hydroxylated anatase TiO2 (001) (4.7 terminal OH nm⁻²) loaded with 4.7 HF nm⁻², 1.28 nm² cell | HSE06//r²SCAN+rVV10 (remark: a rebuilt layer, which a real surface needn't reach) | valence band maximum of the slab's upper half relative to vacuum: -7.83 eV | conduction band minimum of the slab's upper half relative to vacuum: -4.00 eV